Computed values

low-density amorphous InGaZnO4 (5.53 g/cm³), Ga atom (bonded to 4 O; 3.79 Å from the defect) at interstitial H (charge -1; as H on metal; nearest metals Zn at 1.7 Å, In at 1.9 Å, Ga at 3.1 Å, Ga at 3.4 Å and Zn at 3.4 Å) by HSE06 on r²SCAN geometries (remark: such values missed their lab check; a learned potential made the glass; usually not the lowest form at this charge) → C_Q (e²qQ/h) of ⁷¹Ga -24.3 MHz